Simulation summary

| formula | system | theory | remark | result |
|---|---|---|---|---|
| single W adatom at a triangular-microfacet step edge (B step) on the (111) face of Pt | - | transition-state theory on r2SCAN+rVV10 with PBEsol's prefactor | this method missed its lab check on barriers; the adatom is metastable, as it's lower once it enters or rearranges the surface; the slab's magnetism may be an artefact | Γ_hop per path for step descent at 25 °C 7.2e-08 s⁻¹; Γ_hop per path for step descent at 100 °C 0.00068 s⁻¹; Γ_hop per path for step descent at 250 °C 23 s⁻¹; Γ_hop per path for step descent at 400 °C 7600 s⁻¹ |
| O interstitial close to the Si(110)/SiO2 interface | 2.0 Å into the Si from interface 1, bonded to 2 Si at charge 0 | HSE06 | one site in one model | total spin magnetisation in charge state 0 0.00 μB; shortest bond length of the O atom, to Si, charge state 0 1.612 Å; intrinsic atomic orbital (IAO) partial charge of O in charge state 0 -0.92 e |
| dissociative electron attachment to gas-phase AsOCl3 yielding AsCl3⁻ + O | - | CCSD(T)//ωB97X-D3(BJ) | not checked against measurements | 0 K thermochemical limit for the reaction 1.41 eV |
| SiGe:Sn (F-43m, [Sn] = 1.5×10²¹ cm⁻³, 6.25% of the Ge sublattice) | long-range-ordered alloy, regularly spaced neutral dopants, constrained to the pristine r2SCAN cell, no SO coupling | HSE06 on r2SCAN geometries | not checked against measurements | rms electron–defect scattering matrix element of the dopant multiplied by supercell volume Ω, for q = 1.13 Å⁻¹ at 0.07 eV from the conduction band edge 18 eV Å³ |